Calculated properties

compound	space group	case	functional	result
lanthanum selenide LaSe2	P2_1/c	substitutional As on the Se site, atomic position 4e: 0.5, 0.68, 0.38	r2SCAN+rVV10 with HSE06 band edges	trap level Et − Ev (0/−) 0.01 eV; trap depth Ec − Et (0/−) 0.67 eV
Ag4P2S7	C2/c	interstitial Ag	HSE06 hybrid DFT	trap level Et − Ev (+/−) 1.81 eV; trap depth Ec − Et (+/−) 1.09 eV
beryllium phosphide BeP2	C2/c	substitutional Ge on the P site, 4e (0, 0.56, 0.25), under optimal growth conditions for forming this defect	r2SCAN with HSE06 band edges	formation energy for EF in the middle of the band gap 1.05 eV
Y2MnO8As	I-4m2	(100) face, outermost layer 2 O, subsurface Y2MnO4As, from the bulk band edges	HSE06 hybrid DFT	VBM depth below vacuum 8.07 eV